DFT results

crystal; space group; system; functional; spread of the adsorption energy of Cl over BEEF-vdW's ensemble [eV]
Al3Sr3Si2 (010) surface; Cmcm, No. 63; -; the study of adsorption in BEEF-vdW (on RPBE's structures); 0.30
InAu2Mg7 (11-2) surface; C2/m, No. 12; slab: large; the study of adsorption in BEEF-vdW (on RPBE's structures); 0.25
Ni2NaS2 (10-11) surface; P-3m1, No. 164; -; the study of adsorption in BEEF-vdW (on RPBE's structures); 0.12
Al4YCa (110) surface; F-43m, No. 216; slab: large; the study of adsorption in BEEF-vdW (on RPBE's structures); 0.26